[r²SCAN] Pd7Se4 (P21212): λep = 0.40, proportion of the total e-ph coupling strength λ carried by the three lowest-lying branches = 12 %, superconducting transition temperature = 0.20 K, superconducting critical temperature Tc (anisotropic calculation) = 0.21 K, McMillan Tc = 0.24 K, critical temperature Tc estimated with the Allen–Dynes equation = 0.24 K